Computed values

Task: estimate the N12 result for Mg2Co3O8 (C2/m).
Answer: net magnetic moment μ 0.23 μB/atom

Q: What does vdW-DF3-opt1 give for In2HfSiO7 (Cm)?
A: The hole effective mass mh* harmonically averaged over directions is 2.454 m₀.

Task: estimate the GGA-PBEsol result for a silver substitutional on copper (AgCu) in TiNi4Cu (F-43m) (1 in every 4 substituted).
Answer: N(E) within ~0.4 eV of EF 0.757 states/eV per atom

Task: estimate the r2SCAN+SOC result for a neutral vacancy on the iridium sublattice (VIr) in La2Ir2Ni (C2/m) (30-atom host supercell, chemical potentials taken from the elemental phases) (remark: doubtful: it includes the strain energy of another functional's geometry).
Answer: formation enthalpy 1.90 eV

Task: estimate the rev-vdW-DF2 result for Lu2CCl2 (R-3m).
Answer: atomic volume 20.1 Å^3/atom

Q: What does HISS give for the BiSF (11-20) surface (P63mc) (film thickness 4.0 Å)?
A: The IP is 6.60 eV.

When ZnS (phase not stated) is measured, the band gap is 3.6 eV (bulk).
Task: estimate the HSE result for 15R-ZnS (R3m).
Answer: calculated widest DOS gap near the Fermi level EF 3.451 eV and calculated highest occupied to lowest unoccupied eigenvalue gap 3.451 eV

Q: What does WC give for the CoRhAs2 (0 1 0) surface (P21/m) (film thickness 3.5 Å)?
A: The work function Φ is 4.96 eV.

Q: What does r2SCAN+SOC give for a cesium substitutional on barium (CsBa) (site 2 of 2) in Ba6NO3F2 (C2/m) (1 in every 18 substituted)?
A: The N(E) within ~0.4 eV of EF is 0.162 states/eV per atom.

Task: estimate the PBEsol+DMFT result for the MnAg3Se4 (1 0 0) surface (I-42m) (film thickness 5.8 Å).
Answer: largest persistent d-electron local moment in the paramagnet 2.962 Bohr magnetons and maximum equal-time d-shell moment 3.303 Bohr magnetons

Q: What does GGA-PBEsol give for a platinum substitutional on gold (PtAu) (site 1 of 3) in Sr2Au4InSi3 (P-4m2) (25% Pt doping)?
A: The N(E) within ~0.4 eV of EF is 0.416 states/eV per atom.

Task: estimate the GAM result for a carbon substitutional on phosphorus (CP) in Al6N5P (P31m) (1 in every 6 substituted) (remark: doubtful: it includes the strain energy of another functional's geometry).
Answer: substitution energy E_sub 2.33 eV

Task: estimate the r²SCAN result for a thin (100)-oriented layer of Ti5Sn (roughly 8 Å in thickness, outermost Ti sites occupied by Zr).
Answer: work function Φ 4.10 eV

Q: What does MS-PBEl give for YCo2Ni2Sn6 (Fmm2)?
A: The N(E) within ~0.4 eV of EF is 0.550 states/eV per atom.

Q: What does r²SCAN give for the YNi4P2 (0 0 1) surface (P42/mnm) (film thickness 5.3 Å)?
A: The N(E) within ~0.2 eV of EF is 0.861 states/eV per atom.

Q: What does v2-sregTM give for a neutral Te-on-Se antisite (site 3 of 8) in Hf4ZrSe8Te2 (P3m1) (45-atom cell)?
A: The N(E) within ~0.4 eV of EF is 0.193 states/eV per atom.

Task: estimate the GGA-PBEsol result for BaTaO3 (Pm-3m).
Answer: isotropic Poisson ratio (VRH) 0.289, aggregate compressional wave velocity VP 6.023 km/s, vt (polycrystal) 3.283 km/s and Debye temperature ΘD from the average sound velocity 457.8 K

Task: estimate the HSE12s+SOC result for a 2D sheet of Ca2HgBr6 (C2/m) (thickness of 4 layers).
Answer: calculated energy band gap 3.17 eV

Q: What does HSE give for the (110) surface of TiFeIrGa (F-43m) (4.2 Å film) (remark: doubtful: this k-mesh is coarse for a metal)?
A: The work function Φ is 4.41 eV.

Task: estimate the HSE result for a neutral vacancy on the aluminum sublattice (VAl) in MoPd6Al (P4/mmm) (32-atom simulation cell).
Answer: N(E) within ~0.4 eV of EF 0.334 states/eV per atom, spin polarization around the Fermi energy 33.78 %, cell spin magnetic moment 4.095 Bohr magnetons and highest spin magnetic moment among all atomic sites 1.072 Bohr magnetons

Task: estimate the revTPSS result for Sn3C5 (P-43m).
Answer: enthalpy of formation 1.05 eV atom⁻¹

Task: estimate the r²SCAN result for the K4AgCl5 (1 0 0) surface (I4) (film thickness 14.3 Å).
Answer: IP 5.35 eV

Q: What does optPBE-vdW give for a neutral vacancy on the antimony sublattice (VSb) in CsLi2Sb (Pmmn) (32-atom simulation cell) (remark: doubtful: the moment doesn't fit the electron count, so bands are partly filled on this k-mesh)?
A: The calculated widest DOS gap near the Fermi level EF is 0.587 eV and the calculated highest occupied to lowest unoccupied eigenvalue gap is 0.000 eV.

Task: estimate the r2SCAN+D3(BJ) result for a sheet of In7GaSe8 (R3m) (1 layer) (remark: doubtful).
Answer: electron affinity (EA) 4.22 eV